At the MEAM (force field) level, CoNi2 intermetallic (C2/c, monoclinic) shows a shear modulus (Hill average) of 90.67 GPa, a Young's modulus (Hill average) of 236.2 GPa, a Poisson's ratio (Hill average) of 0.302, a longitudinal speed of sound in a polycrystal of 6.006 km/s, a transverse speed of sound in a polycrystal of 3.197 km/s and an elastic Debye temperature of 478.2 K.